DFT results

formula & space group & case & method & remark & result \\
\hline
HgGa$_{2}$Se$_{3}$Te & P1 & substitutional Ag on the Hg site, 1 of 5 replaced & WC & doubtful: it includes the strain energy of another functional's geometry & energy of substitution 1.09 eV \\
IrPdGe2 & Pmn21 & - & HISS+SOC & - & density of electronic states g(E) within roughly 0.2 eV on either side of the Fermi level 0.117 states/eV per atom \\